First-principles data

At the r²SCAN level, monoclinic HfZr2TiN4 (P2/m, no. 10) (+3.6% (001) biaxial strain, out-of-plane dimension fixed) shows a nearest-neighbor distance averaged over all atoms of 2.284 Å, a minimum first-shell coordination distance d_min of N of 2.268 Å and a first-shell N bond distance (max.) of 2.333 Å.
According to r²SCAN, a 2D sheet of zirconium disulfide (ε = +4% along the shortest lattice translation, zero transverse strain) has a nearest-neighbor distance averaged over all atoms of 2.564 Å, an out-of-plane distance between the outermost atoms of 2.804 Å, a minimum first-shell coordination distance d_min of Zr of 2.564 Å and a first-shell Zr bond distance (max.) of 2.598 Å.